First-principles data

Task: estimate the LDA result for 3R-NbSe2 in R3m (remark: doubtful: the k-mesh, or the interpolation on it, may be too coarse).
Answer: density of states N(E) averaged over approximately EF ± 0.2 eV 0.869 states/eV per atom

Task: estimate the PBE+D3(BJ) result for a freestanding sheet of NbScS4 in P2/m, No. 10 (2-layer slab).
Answer: density of states N(E) averaged over approximately EF ± 0.2 eV 0.107 states/eV per atom

Task: estimate the GGA-PBEsol result for a (11-20)-oriented ZrMgSb2 surface in R-3m, No. 166 (8.1 Å thick film) (remark: doubtful).
Answer: density of states N(E) averaged over approximately EF ± 0.2 eV 0.304 states/eV per atom

Q: What does LDA give for a (100)-oriented Ti2Nb3HfC6 surface in C2/m, No. 12 (13.3 Å thick film)?
A: The density of states N(E) averaged over approximately EF ± 0.2 eV is 0.363 states/eV per atom.

Task: estimate the r2SCAN+SOC result for a (100)-oriented Ru2YP2 surface in I4/mmm, No. 139 (10.0 Å thick film).
Answer: density of states N(E) averaged over approximately EF ± 0.2 eV 0.456 states/eV per atom

Task: estimate the GGA-PBEsol result for the (111) surface of L12 Ni3Mn in Pm-3m (8.1 Å film).
Answer: density of states N(E) averaged over approximately EF ± 0.2 eV 1.233 states/eV per atom, degree of spin polarisation around EF -11.97 % and maximum spin magnetic moment on a single atom 3.517 μ_B

Task: estimate the GGA-PBEsol result for a (001)-oriented niobium digermanide surface in I4/mmm, No. 139 (4.2 Å thick film).
Answer: density of states N(E) averaged over approximately EF ± 0.2 eV 0.708 states/eV per atom

Task: estimate the LDA result for MoWNb in Fmm2, No. 42.
Answer: density of states N(E) averaged over approximately EF ± 0.2 eV 0.497 states/eV per atom and mean magnitude of the group velocity on the Fermi surface 7.890 10⁵ m/s

Q: What does GGA-PBE give for a (11-20)-oriented Ti2OS2 surface in P-6m2, No. 187 (6.7 Å thick film)?
A: The density of states N(E) averaged over approximately EF ± 0.2 eV is 0.602 states/eV per atom.

Task: estimate the GGA-PBE result for a (10-10)-oriented MoTaN2 surface in P-3m1, No. 164 (7.5 Å thick film).
Answer: density of states N(E) averaged over approximately EF ± 0.2 eV 0.457 states/eV per atom

Task: estimate the GGA-PBE result for a (10-10)-oriented NiAs-type nickel bismuthide surface in P63/mmc, No. 194 (14.2 Å thick film) (remark: doubtful: the k-mesh, or the interpolation on it, may be too coarse).
Answer: density of states N(E) averaged over approximately EF ± 0.2 eV 0.723 states/eV per atom

Task: estimate the GGA-PBEsol result for a (100)-oriented ordered PdGe0.5Si0.5 surface in P21, No. 4 (9.8 Å thick film).
Answer: density of states N(E) averaged over approximately EF ± 0.2 eV 0.347 states/eV per atom

Q: What does rSCAN give for a (010)-oriented film of ReW (≈9-Å-thick layer, film plane {110} in the underlying cubic frame, outermost Re exchanged for Ru)?
A: The density of states N(E) averaged over approximately EF ± 0.2 eV is 1.202 states/eV per atom.

Q: What does PW91 give for PtPdGe2 in Pmn21?
A: The density of states N(E) averaged over approximately EF ± 0.2 eV is 0.255 states/eV per atom.

Q: What does GGA-PBE give for NiPdSi2 in Pmc21, No. 26?
A: The density of states N(E) averaged over approximately EF ± 0.2 eV is 0.261 states/eV per atom.

Q: What does GGA-PBE give for ordered Hf0.5Ti0.5Si in P21/m, No. 11?
A: The density of states N(E) averaged over approximately EF ± 0.2 eV is 0.272 states/eV per atom.

Q: What does vdW-DF-cx give for a (11-20)-oriented MoCrCN surface in P3m1, No. 156 (4.2 Å thick film) (remark: doubtful)?
A: The density of states N(E) averaged over approximately EF ± 0.2 eV is 0.614 states/eV per atom.

Task: estimate the GGA-PBE result for the (001) surface of CrB-type VB in Cmcm (10.4 Å film).
Answer: density of states N(E) averaged over approximately EF ± 0.2 eV 0.479 states/eV per atom

Task: estimate the GGA-PBEsol result for a (11-20)-oriented CdAu surface in R-3m, No. 166 (7.5 Å thick film).
Answer: density of states N(E) averaged over approximately EF ± 0.2 eV 0.428 states/eV per atom

Q: What does GGA-PBE give for the (10-10) surface of RhB in P63/mmc (8.7 Å film)?
A: The density of states N(E) averaged over approximately EF ± 0.2 eV is 0.218 states/eV per atom.

Q: What does GGA-PBE give for the (111) surface of L12 PtNi3 in Pm-3m (4.2 Å film)?
A: The density of states N(E) averaged over approximately EF ± 0.2 eV is 1.658 states/eV per atom, the degree of spin polarisation around EF is -78.25 % and the maximum spin magnetic moment on a single atom is 0.794 μ_B.

Task: estimate the AM05 result for B20 nickel monosilicide.
Answer: density of states N(E) averaged over approximately EF ± 0.2 eV 0.327 states/eV per atom

Q: What does GGA-PBE give for a (001)-oriented beta-molybdenum monoboride surface (6.1 Å thick film)?
A: The density of states N(E) averaged over approximately EF ± 0.2 eV is 0.667 states/eV per atom.

Task: estimate the GGA-PBE result for B2 RuHf in Pm-3m, No. 221.
Answer: density of states N(E) averaged over approximately EF ± 0.2 eV 0.231 states/eV per atom and mean magnitude of the group velocity on the Fermi surface 6.962 10⁵ m/s

Q: What does GGA-PBE give for a (001)-oriented MnP-type chromium(III) phosphide surface (11.9 Å thick film) (remark: doubtful)?
A: The density of states N(E) averaged over approximately EF ± 0.2 eV is 1.087 states/eV per atom.

Q: What does GGA-PBEsol give for Cu2ZrSc in P4/mmm, No. 123?
A: The density of states N(E) averaged over approximately EF ± 0.2 eV is 1.092 states/eV per atom and the mean magnitude of the group velocity on the Fermi surface is 2.743 10⁵ m/s.

Q: What does SCC-DFTB (tight binding) give for a (111)-oriented metallic silver surface (4.8 Å thick film)?
A: The density of states N(E) averaged over approximately EF ± 0.2 eV is 0.348 states/eV per atom.

Task: estimate the WC result for a (010)-oriented film of NiPdGeSi (thickness t ≈ 12 Å (ordered-cell indices), Pt substitution at the outermost Ge sites).
Answer: density of states N(E) averaged over approximately EF ± 0.2 eV 0.501 states/eV per atom

Task: estimate the GGA-PBEsol result for a (11-20) film of HfSn (about 8 Å thick, with Be for the outermost Hf).
Answer: density of states N(E) averaged over approximately EF ± 0.2 eV 0.722 states/eV per atom

Task: estimate the SCC-DFTB (tight binding) result for the (001) surface of beta-tin Si in I41/amd (10.5 Å film) (remark: doubtful).
Answer: density of states N(E) averaged over approximately EF ± 0.2 eV 0.461 states/eV per atom

Q: What does GGA-PBEsol give for the (001) surface of CoFe in Cmme (7.9 Å film)?
A: The density of states N(E) averaged over approximately EF ± 0.2 eV is 1.385 states/eV per atom, the degree of spin polarisation around EF is -72.60 % and the maximum spin magnetic moment on a single atom is 2.578 μ_B.

Task: estimate the GGA-PBE result for a (111)-oriented film of elemental tantalum (thickness ≈ 10 Å, W substituted for the outermost Ta).
Answer: density of states N(E) averaged over approximately EF ± 0.2 eV 0.840 states/eV per atom